We ran SevenNet-l3i5+D3(BJ) (machine-learned potential) on Ca2HfSnO6 (No. 14) and found that its formation energy from the elements is -2.95 eV per atom.
We ran PET-MAD-S 1.6 (machine-learned potential) on ScBSe3 (I-4m2) (remark: without LO-TO splitting) and found that its highest phonon wavenumber at q = 0 (without LO–TO splitting) is 590 cm^-1.
We ran GGA-PBEsol on Ag substituting for Mg (next to 12 Mg) in LiMg2 (P-3m1) (1 in 16) (remark: doubtful) and found that its substitutional energy is -0.26 eV.
We ran GGA-PBE on a neutral Ge-site vacancy in PbGe (No. 216) (cell size N_atoms = 32) and found that its electronic DOS in a window of about ±0.4 eV centered on the Fermi energy is 0.355 states/eV per atom.
When a sheet of Mo3Se5Te (No. 8) (2 monolayers) is calculated with optB86b-vdW (remark: doubtful), the electron affinity (EA) is 3.88 eV.
When a (110)-oriented surface of ordered Mg0.2Zn0.8O (No. 139) (thickness t = 6.4 Å) is calculated with r²SCAN, the ionization potential is 5.07 eV.
When a neutral Sn-site vacancy in a sheet of SnO (cell size N_atoms = 36) is calculated with LDA, the computed maximum gap around the Fermi energy is 2.889 eV and the computed highest occupied to lowest unoccupied eigenvalue gap is 0.000 eV.
When Mn3Ni6InGa2 (No. 164) is calculated with GGA-PBE, the lowest zone-centre optic mode frequency (negative when imaginary) is 57.83 cm^-1.
We ran LDA on a sheet of NiGaS2Br2 and found that its computed bandgap is 0.00 eV.
We ran BLYP on a (11-20)-oriented surface of AlB2-type ThAl2 (thickness t = 4.4 Å) (remark: doubtful: it includes the strain energy of another functional's geometry) and found that its surface energy γ is 1.06 J/m².
When a sheet of ordered Hf0.5Zr0.5O2 (No. 12) (1-layer-thick film) is calculated with PBE+D3(BJ), the ionization potential is 7.85 eV.
When a neutral S-on-Se antisite in a sheet of TlGaSSe (36-atom cell) is calculated with GGA-PBE (remark: doubtful), the ionization potential is 5.32 eV.